First-principles data

We ran DFT-HSE06 on CaInP [#129] and found that its calculated energy gap including spin-orbit interaction is 0.00 eV.
We ran r2SCAN+rVV10 on Mn2Te3Se [Pm] and found that its calculated energy gap including spin-orbit interaction is 0.00 eV.
In experiments on Cu3SbSe4 (I-42m), the band gap is 0.3 eV (stannite type, 298 K). We ran DFT-HSE06 on Cu3SbSe4 [#121] and found that its calculated energy gap including spin-orbit interaction is 0.00 eV.
When Nb2VTe4Se2 [#156] is calculated with r2SCAN+rVV10, the calculated energy gap including spin-orbit interaction is 0.00 eV.
We ran DFT-r2SCAN on HfCrB4 [#65] and found that its calculated energy gap including spin-orbit interaction is 0.00 eV.
We ran DFT-r2SCAN on Y2Pt4GaAl [#164] and found that its calculated energy gap including spin-orbit interaction is 0.00 eV.
When YbAmO4 [R-3m] is calculated with DFT-r2SCAN, the calculated energy gap including spin-orbit interaction is 0.00 eV.
When SrLa6Te8 [Fm-3m] is calculated with DFT-HSE06, the calculated energy gap including spin-orbit interaction is 0.00 eV.
When Na3Ce2ThS6 [#12] is calculated with DFT-r2SCAN, the calculated energy gap including spin-orbit interaction is 0.00 eV.
We ran DFT-HSE06 on PtTeS [#12] and found that its calculated energy gap including spin-orbit interaction is 0.00 eV.
When WNi12Ge3 [#123] is calculated with DFT-r2SCAN, the calculated energy gap including spin-orbit interaction is 0.00 eV.
When Ba4SnGe [#15] is calculated with DFT-r2SCAN, the calculated energy gap including spin-orbit interaction is 0.00 eV.